Computed values

Calculations on a (111) slab of Mg2Pd (Fd-3m, #227) with RPBE yield a DFT (RPBE) adsorption energy for O* of -1.33 eV.
Calculations on La2Ir2In (C2/c, #15) with r²SCAN yield a shear modulus of elasticity of 21 GPa and a Young's modulus E of 58 GPa.
Calculations on GdPdIn (Pnma) with r²SCAN (remark: the magnetic order is undecided) yield a net magnetization of 0.00 μB per atom.
Calculations on Rb2Pd(BrO3)6 (R-3) with r²SCAN yield a ΔE_f of -0.15 eV/atom.
Calculations on wurtzite GaN with DD-r2SCANH with spin-orbit coupling yield a calculated band gap of 3.68 eV. When it is measured, the band gap is 3.39 eV (300 K).
Calculations on MgTiRh (P4/nmm, #129) with r²SCAN yield a B_0 of 99 GPa.
With HSE, we obtain for La2MgGeO6 (P21/c) a volume per atom of 11.7 Å3/atom.
Calculations on RbAlO2 (Fd-3m, #227) with HSE yield a calculated band gap of 5.14 eV.